Simulation summary

With RPBE//r2SCAN+rVV10, we obtain for the reaction O-Nb(OEt)4* + H2O → O-Nb(OH)(OEt)3* + EtOH (co-reactant's ligand exchange; following O-H* + Nb(OEt)5 → O-Nb(OEt)4* + EtOH; the grafted Nb is bonded to one O and one OH of the surface) on α-cristobalite SiO2(101) at a hydroxyl coverage of 4.9 nm⁻² (one OH per silanol Si) (1.63 nm² surface cell) (remark: r2SCAN+rVV10 missed its lab check on barriers) an E(TS) − E(adsorbed reactants) of 0.21 eV, a TS energy relative to isolated reactants of -0.12 eV and a reverse barrier height measured from the adsorbed product state of 0.33 eV.
Calculations on the reaction Si-H* + Ta(NMe2)5 → Si-Ta(NMe2)4* + HNMe2 (ligand exchange on a hydrogen-ended surface) on H/Si(111) at a coverage of one H on each first-layer Si (1.15 nm² surface cell) with rev-vdW-DF2//r2SCAN+rVV10 (remark: not checked against measurements; a higher saddle may lie on the way) yield an E(TS) − E(adsorbed reactants) of 1.20 eV, a TS energy relative to isolated reactants of 0.56 eV, a reverse E_a, largest rise from a local minimum to a saddle along the reverse path of 0.54 eV and an overall E_a (max. rise from any state to a later state, incl. desorption) of 1.20 eV.
With RPBE//r2SCAN+rVV10, we obtain for the reaction Ga-N-H* + AlCl3 → Ga-N-AlCl2* + HCl (next cycle's ligand exchange; following N-H* + GaMe3 → N-GaMe2* + CH4 and then N-GaMe2* + NH3 → N-GaMe(NH2)* + CH4 and then N-GaMe(NH2)* + NH3 → N-Ga(NH2)2* + CH4; the grafted Ga is bonded to one N and one NH2 of the surface) on β-Si3N4(0001) with NH2 at 6.0 × 10¹⁴ cm⁻² and NH at 6.0 × 10¹⁴ cm⁻² (1.50 nm² surface cell) (remark: r2SCAN+rVV10 missed its lab check on barriers; a higher saddle may lie on the way; other bonds change too) an activation barrier (largest energy increase from a minimum to a saddle) of 0.07 eV, a TS energy relative to isolated reactants of -1.36 eV, a reverse E_a, largest rise from a local minimum to a saddle along the reverse path of 0.32 eV and an overall E_a (max. rise from any state to a later state, incl. desorption) of 1.45 eV.
With HSE06-D3(BJ)//r2SCAN+rVV10 with a ωB97M-V cluster correction, we obtain for the etch step (*Ge)3GeBr + NH3(g) → (*Ge)3Ge(NH2) + HBr(g) (NH3 replacing Br) on Ge(111), with one Br on each top Ge atom (1.25 nm² cell) (remark: r2SCAN+rVV10 missed its lab check on barriers; a higher saddle may lie on the way; other bonds change too) a forward activation barrier starting from the adsorbed reactant of 1.07 eV, a transition state energy with respect to the separated reactants of 0.93 eV, an activation energy of the reverse reaction, measured from the adsorbed products of 0.37 eV and an overall activation barrier including product desorption (maximum energy increase from any state to a subsequent one) of 1.07 eV.
Calculations on the etch step (*Ge)(*Si)SiCl2 + Cl(g) → (*Ge)SiCl3 + *Si• (Cl• breaking the Si-Si back bond; once the site has reacted with 1 Cl2) on Si0.5Ge0.5(100)-(2×1) slab with every dimer atom bonded to a single Cl (surface unit cell of 1.22 nm²) with r2SCAN+rVV10 (remark: this method missed its lab check on barriers; includes the strain of a crowded layer; no saddle was found; one random arrangement of the alloy; semilocal DFT tends to lower or remove radicals' barriers; the barrier from the intact adsorbed state is unknown; the path was followed in a higher electronic state) yield an activation energy from the initial state of 0.00 eV.
With RPBE//r2SCAN+rVV10, we obtain for the reaction O-H* + SiH2Me2 → O-SiHMe2* + H2 (first ligand exchange) on hydroxylated monoclinic HfO2(-111), with 2.3 terminal OH and 2.3 bridging OH per nm² (1.31 nm² cell) (remark: r2SCAN+rVV10 missed its lab check on barriers; a higher saddle may lie on the way; other bonds change too) an E(TS) − E(adsorbed reactants) of 1.17 eV, a TS energy relative to isolated reactants of 1.38 eV, a reverse barrier height measured from the adsorbed product state of 0.84 eV and an overall E_a (max. rise from any state to a later state, incl. desorption) of 1.38 eV.
Calculations on the reaction O-H* + (O)2Zr(NEtMe)2* → (O)3Zr(NEtMe)* + HNEtMe (later ligand exchange; following O-H* + Zr(NEtMe)4 → O-Zr(NEtMe)3* + HNEtMe and then O-H* + O-Zr(NEtMe)3* → (O)2Zr(NEtMe)2* + HNEtMe; the grafted Zr is bonded to four O of the surface) on hydroxylated ZrO2(-111) of the monoclinic phase, with 4.5 bridging OH groups per nm² (1.33 nm² surface cell) with HSE06-D3(BJ)//r2SCAN+rVV10 (remark: r2SCAN+rVV10 missed its lab check on barriers; may be largely strain) yield a reaction barrier measured from an intermediate of 0.66 eV and a reverse barrier height measured from the adsorbed product state of 0.47 eV.
With ωB97M-V//r2SCAN+rVV10, we obtain for the etch step (*AsF)(*F)2InF → the surface without it + InF3(g) (InF3 leaving; once the site has reacted with 3 F2) on (110)-oriented InAs with a clean surface (surface unit cell of 1.57 nm²) (remark: not checked against measurements; it's only for a move to another site; the saddle covers only part of the step; the saddle may be that of another motion) an activation energy of 0.44 eV, an activation energy of the reverse reaction, measured from the adsorbed products of 0.44 eV and an overall activation barrier including product desorption (maximum energy increase from any state to a subsequent one) of 2.12 eV.
Calculations on the reaction C (second layer) + Si (top layer) → C (top layer) + Si (second layer) (direct exchange between the top two layers; the two bonded atoms swap places directly, with no adatom or vacancy to help) on clean strained Si(001)-(2×1), ε_∥ = +3.0% (surface cell area 2.51 nm²) with rev-vdW-DF2//r2SCAN+rVV10 (remark: not checked against measurements; a bare dimer is flat rather than buckled in some state; a structure isn't fully relaxed; its electronic state is in doubt; on this stretched face a flat dimer may be lower; the path was followed in a higher electronic state; the reference surface relaxed to a lower form; the surface rearranged as it relaxed) yield an activation energy of 1.36 eV.
Calculations on the reaction Si-O + NH3 → Si-NH2 + H-O of one molecule with one Si-O bond in amorphous Hf2Si2O5N2 (at the bond with the lowest transition state found) with r2SCAN+rVV10 (remark: barely checked against measurements; a learned potential made the glass; probably about 0.2 eV too low, to judge by coupled cluster on molecules; the search is unsure in glasses with a metal; includes the molecule's move from another atom, where it may react more easily) yield an E_act with respect to the molecule's most favorable state next to the bond of 1.91 eV.